According to PBEsol, Reuss's bound at 300 K, K6Ba3P4 (space group R3m) has a Reuss lower bound on the bulk modulus at T = 300 K from GGA-PBEsol of 20.6 GPa.
At the PBEsol, Reuss's bound at 300 K level, AlHo₂Li (space group Fm3̄m) shows a Reuss lower bound on the bulk modulus at T = 300 K from GGA-PBEsol of 52 GPa.
At the PBEsol, Reuss's bound at 300 K level, Ba₂Tl₂O₃ (space group I2₁3) shows a Reuss lower bound on the bulk modulus at T = 300 K from GGA-PBEsol of 47.8 GPa.
According to PBEsol, Reuss's bound at 300 K, SnZr₂B₂ (space group P6̄m2) has a Reuss lower bound on the bulk modulus at T = 300 K from GGA-PBEsol of 153.6 GPa.
According to PBEsol, Reuss's bound at 300 K, Fe₃GdB₂ (space group P6/mmm) has a Reuss lower bound on the bulk modulus at T = 300 K from GGA-PBEsol of 185.7 GPa.
According to PBEsol, Reuss's bound at 300 K, C14 Laves phase BaNa₂ has a Reuss lower bound on the bulk modulus at T = 300 K from GGA-PBEsol of 8.1 GPa.
At the PBEsol, Reuss's bound at 300 K level, Th5BBi3 (space group P63/mcm) shows a Reuss lower bound on the bulk modulus at T = 300 K from GGA-PBEsol of 80.6 GPa.
At the PBEsol, Reuss's bound at 300 K level, Ni₃H₄ (space group Pm3̄m) shows a Reuss lower bound on the bulk modulus at T = 300 K from GGA-PBEsol of 171 GPa.